r2SCAN+U ΔSCF predicts that thallium lanthanum chloride (Tl2LaCl5) (space group Pnma) has a Stokes shift energy of trivalent cerium of 0.14 eV.
r2SCAN+U ΔSCF gives SrAlSiN3 (space group Cc) a Stokes shift energy of trivalent cerium of 0.35 eV.
r2SCAN+U ΔSCF gives BaMgPF (space group P4/nmm) a Stokes shift energy of trivalent cerium of 0.23 eV.
r2SCAN+U ΔSCF predicts that lanthanum oxide bromide (LaOBr) (space group P4/nmm) has a Stokes shift energy of trivalent cerium of 0.30 eV.
r2SCAN+U ΔSCF predicts that Y2Si4CN6 (space group P21/c) (site: Y1) has a Stokes shift energy of trivalent cerium of 0.48 eV.